Calculated properties

zinc-blende InP, vacancy-Sn pair (VIn–SnIn) / HSE06 hybrid DFT (remark: Sn_In–v_In(+1) can rearrange into a lower defect; Sn_In–v_In(0) can rearrange into a lower defect; Sn_In–v_In can rearrange into a lower defect) / (0/+) defect level above the top of the valence band 0.15 eV / (0/+) defect level below the bottom of the conduction band 1.20 eV
AgCdInSe3 in Cm, In-on-Cd antisite (InCd) / HSE06 hybrid DFT / (0/+) defect level above the top of the valence band 0.73 eV / (0/+) defect level below the bottom of the conduction band 0.01 eV